DFT results

Ge₂PdPt [Pmc2₁]
functional: r2SCAN
near-Fermi-level density of states (DOS, window half-width ≈ 0.4 eV): 0.267 states/eV per atom

TaAlAg2 [Pccm], 2 + 2 superlattice
functional: PBE
remark: doubtful: it includes the strain energy of another functional's geometry
formation energy from the elements: 0.11 eV/atom

MgPbSe₂ [P6₃mc]
functional: PBE
electron band mass: 0.71 mₑ

Al₂Fe₄VW [P4/mmm], superlattice with a 1 + 1 repeat
functional: PBEsol
remark: doubtful
near-Fermi-level density of states (DOS, window half-width ≈ 0.4 eV): 0.589 states/eV per atom
spin polarization P close to the Fermi level: 33.07 %

Al2SbAs [P-4m2], 2 + 2 superlattice
functional: PET-OMAD-S+D3(BJ) (machine-learned potential)
atomic volume: 25.1 Å³/atom

HfSnGeSiO8 [Cmmm], 2 + 2 superlattice
functional: r2SCAN
electron band mass: 0.38 mₑ

ordered LiAlPI₀.₅Br₀.₅ [P3m1], superlattice with a 1 + 1 repeat
functional: LAK
near-Fermi-level density of states (DOS, window half-width ≈ 0.4 eV): 0.194 states/eV per atom

ordered In₀.₇₅Ga₀.₂₅As₀.₅P₀.₅ [Pm], superlattice with a 2 + 2 repeat
functional: PET-OMat-S (machine-learned potential)
atomic volume: 26.6 Å³/atom

Ba2AsPBr2 [P1], 1 + 1 superlattice
functional: PBEsol
avg. distance from P to its 2 NNs: 2.720 Å

ordered InSe₀.₅S₀.₅, two-dimensional crystal, two monolayers in the same orientation, selenium above sulfur
functional: r2SCAN+D4
remark: doubtful
ionisation energy: 6.40 eV

MgS₃Si, two-dimensional crystal
functional: LDA
remark: doubtful: it includes the strain energy of another functional's geometry
formation energy from the elements: -0.72 eV/atom

HfSTe, two-dimensional crystal, two monolayers in the same orientation, sulfur above tellurium
functional: LDA
near-Fermi-level density of states (DOS, window half-width ≈ 0.2 eV): 0.366 states/eV per atom

GeSiTaW [Pmm2], superlattice with a 1 + 1 repeat
functional: PW91+SOC
theoretical E_gap: 0.00 eV

Br₂Fe, two-dimensional crystal, two monolayers stacked with a 180° twist, bromine above deeper-lying bromine
functional: r2SCAN+rVV10
work function φ: 5.26 eV

AuAgSn2 [Pmma]
functional: PBE
remark: doubtful: it includes the strain energy of another functional's geometry
formation energy from the elements: -0.06 eV/atom

MoS₂Se₂V [P3m1]
functional: LDA
near-Fermi-level density of states (DOS, window half-width ≈ 0.4 eV): 0.402 states/eV per atom
spin polarization P close to the Fermi level: -6.45 %
largest atomic spin magnetic moment: 0.319 μB

Ga2SeS, sheet, two layers, turned 180°, S over Ga
functional: HSE06@PBE
remark: doubtful
ionisation energy: 5.90 eV

BiSbSeTe₂, two-dimensional crystal, bilayer, 180° twist, Te on top of Te
functional: HSE06
remark: doubtful
electron affinity (EA): 4.25 eV

ZrTiSiGe [Pm]
functional: r2SCAN
near-Fermi-level density of states (DOS, window half-width ≈ 0.4 eV): 0.351 states/eV per atom

ordered Hg₀.₅Zn₀.₅S₀.₅Te₀.₅ [P3m1]
functional: Stillinger-Weber (force field)
atomic volume: 26.6 Å³/atom

PtSe₂, two-dimensional crystal, bilayer, 0° twist, Se over deeper-lying Se
functional: PBE+D3(BJ)
electron affinity (EA): 4.58 eV

ordered TaNbCTe₀.₅S₀.₅ [Pmm2], superlattice with a 3 + 3 repeat
functional: PBE
formation energy from the elements: -0.28 eV/atom

Ge₂S₅Sb₂, two-dimensional crystal, bilayer, 0° twist, S over deeper-lying S
functional: PBE0@PBE
theoretical E_gap: 1.35 eV

In2IBr [Amm2], 3 + 3 superlattice
functional: PBEsol
directional harmonic mean hole mass ⟨1/m_h*⟩⁻¹: 0.225 mₑ